Al5NiHf (P4/mmm), scandium at the hafnium position (ScHf), 1 out of 4 by r²SCAN+rVV10 => substitution energy -0.46 eV
V3Ca2O8 (C2/m) by r²SCAN => largest spin moment on one atom 0.866 μB
PdPt3In4 (Im-3m) by PBEsol => bulk modulus 156 GPa
SnC2O4 (C2/c), silicon at the carbon position (SiC), 1 out of 12 by r²SCAN (remark: doubtful: it includes the strain energy of another functional's geometry) => substitution energy -1.52 eV